Q: What does r2SCAN+SOC give for a (11-20) thin film of ThHg2 intermetallic (approximately 7 Å thick)?
A: The workfunction is 4.2 eV.

Task: estimate the PBEsol result for the (10-10) surface of NiFe intermetallic (R-3m, no. 166) (5.0 Å thick).
Answer: workfunction 4.7 eV

Task: estimate the LDA result for the (110) surface of hafnium zirconium nitride HfZrN2 (P4/mmm, no. 123) (4.5 Å thick).
Answer: workfunction 2.4 eV

Measurements on Ag (phase not stated) find a work function of 4.3 eV (vacuum work function).
Q: What does WC give for a hcp silver(0001) slab (P6_3/mmc, no. 194) (12.0 Å thick)?
A: The workfunction is 4.6 eV.

Task: estimate the PBEsol result for a FeB-type titanium monosilicide(010) slab (9.1 Å thick).
Answer: workfunction 4.0 eV

Task: estimate the PBE result for the (010) surface of titanium ruthenium oxide TiRuO4 (Cmmm, no. 65) (10.0 Å thick).
Answer: workfunction 5.7 eV

Q: What does rSCAN give for a substitutional iodine impurity at the sulfur site (6-fold site) in a sheet of antimony trisulfide (Sb2S3) (16.7% I-doped, at an in-plane biaxial strain of -0.5%) (remark: doubtful)?
A: The workfunction is 5.1 eV.

Task: estimate the revPBE result for the (100) surface of ZrTiN2 (Pmmn) (7.7 Å film).
Answer: workfunction 2.7 eV

Task: estimate the PBEsol result for the (10-10) surface of vanadium monoselenide (VSe) (P6_3/mmc, no. 194) (6.3 Å thick).
Answer: workfunction 4.6 eV

Experimentally, NiSi (Pnma) has a work function of 4.84 eV (approximate value).
Q: What does revPBE give for the (001) surface of MnP-type NiSi (Pnma) (11.0 Å film)?
A: The workfunction is 4.3 eV.

Task: estimate the PBE result for the (110) surface of Fe2CoNi (P4/mmm) (4.1 Å film).
Answer: workfunction 4.7 eV

Task: estimate the PBE+D3(BJ) result for a two-dimensional crystal of bismuth tantalum selenide BiTaSe4 (Cm, no. 8) (1-layer).
Answer: workfunction 5.3 eV

When GaP (F-43m) is measured, the work function is 4.7 eV.
Q: What does PBE+D3 give for the (0001) surface of gallium phosphide (GaP) (R-3m, no. 166) (12.9 Å thick)?
A: The workfunction is 4.4 eV.

Q: What does HSE06 give for a two-dimensional crystal of chromium platinum selenide CrPt3Se8 (P2/m, no. 10) (1-layer) (remark: doubtful: this k-mesh is coarse for a metal)?
A: The workfunction is 5.8 eV.

Q: What does PBEsol give for the (100) surface of ruthenium diselenide (RuSe2) (Pnnm, no. 58) (12.3 Å thick)?
A: The workfunction is 4.8 eV.

Q: What does r2SCAN+D3(BJ)-ATM give for the (100) surface of sodium tungsten molybdenum oxide Na3WMo2O6 (C2/m, no. 12) (5.1 Å thick)?
A: The workfunction is 2.0 eV.